Computed values

With PBEsol on HSE06 geometries, we obtain for the model's 18 Hf atoms bonded to six O in the amorphous HfO2 in a stack of La-doped HfO2/SiO2/Si(001) (remark: atoms' shifts narrowly missed their lab check; one small model of the interface; the frozen core made Hf's shifts 21% too large in test molecules) a site-averaged Hf 4f XPS binding energy shift from the mean peak position inside the amorphous HfO2 (initial-state approximation) of 0.09 eV, a minimum Hf 4f binding-energy shift in the initial-state approximation, referenced to the mean line inside the amorphous HfO2 layer of -0.45 eV and a highest initial-state Hf 4f binding energy shift with respect to the average inside the a-HfO2 of 0.50 eV.